C4H8N2O2 (Pbca)
functional: r2SCAN+rVV10
m*h,∥c: 1.8 mₑ
hole effective mass along [100]: 2.3 mₑ
b-axis hole effective mass: 4.1 mₑ

Fr2RbCrF6 (Fm-3m)
functional: HSE
calculated minimum direct band gap: 5.95 eV
calculated band gap including spin-orbit coupling: 5.91 eV

monoclinic Pr2SiO4Te
functional: r²SCAN
mean net atomic charge of Pr from Bader analysis: 2.17 e
mean net atomic charge of Si from Bader analysis: 3.30 e
mean net atomic charge of O from Bader analysis: -1.60 e
mean net atomic charge of Te from Bader analysis: -1.24 e

magnesium platinum boride Mg8Pt4B (Fd-3m)
functional: r²SCAN
shear modulus G: 37.0 GPa
Young's modulus: 98.0 GPa
Poisson's ratio ν: 0.32
crystal density: 7.14 g/cm³
bulk modulus B: 93.3 GPa
elastic anisotropy index Aᵁ: 0.04

lead ruthenium fluoride PbRuF7 (P-1), 99Ru Mössbauer spectrum
functional: r2SCAN+rVV10
Ru isomer shift relative to Ru metal: 0.07 mm/s
Ru quadrupole interaction eQV_zz: 0.10 mm/s
principal EFG component Vzz at the Ru site: 1.26 ×10²¹ V/m²
quadrupole asymmetry parameter for ruthenium: 0.14

Mg2Pd5Au2 (C2/m)
functional: r²SCAN
intraband plasma frequency: 4.76 eV
RMS Fermi velocity: 5.91 ×10⁵ m/s
λ × ρ0: 14.0 ×10⁻¹⁶ Ω m²
smallest intraband plasma frequency: 4.42 eV
maximum Drude plasma frequency: 5.33 eV
resistivity–mean free path product along the best axis: 11.1 ×10⁻¹⁶ Ω m²

RhV2Se4 (C2/m)
functional: r²SCAN
intraband plasma frequency: 1.58 eV
RMS Fermi velocity: 2.03 ×10⁵ m/s
λ × ρ0: 42.8 ×10⁻¹⁶ Ω m²
smallest intraband plasma frequency: 1.41 eV
maximum Drude plasma frequency: 1.69 eV
resistivity–mean free path product along the best axis: 38.6 ×10⁻¹⁶ Ω m²

ULiSb2S6 (P2_1/c)
functional: r2SCAN+rVV10
calculated minimum direct band gap: 1.28 eV
calculated band gap including spin-orbit coupling: 1.07 eV

barium indium antimonide Ba3In2Sb4 (C2/c)
functional: r2SCAN+rVV10
occupied Sb 5s band centre relative to the VBM: -8.83 eV
number of 5p electrons per antimony atom in filled states: 4.3
occupied Sb 5p band centre relative to the VBM: -1.84 eV

Li2Ag4P6O18·2H2O (P-1)
functional: r²SCAN
effective mass of holes at 15° to the c-axis: 6.6 mₑ
effective hole mass at 20 degrees from the direction perpendicular to the a–c plane: 16 mₑ

LaY4Al2 intermetallic (R-3m)
functional: r²SCAN
mean ε2 over 800–2500 nm (interband only, no Drude term): 34

lanthanum nickel antimonide La6NiSb2 (P-62m)
functional: r2SCAN+rVV10
V/N: 30.7 Å³ per atom